Simulation summary

ordered Ga0.5Al0.5N(110) (#123), 8.3 Å slab by PBE+D3(BJ) (remark: doubtful: it includes the strain energy of another functional's geometry) => surface formation energy 1.66 J m⁻²
orthorhombic PtSi(010), 7.2 Å slab by DFT (LDA) => surface formation energy 1.80 J m⁻²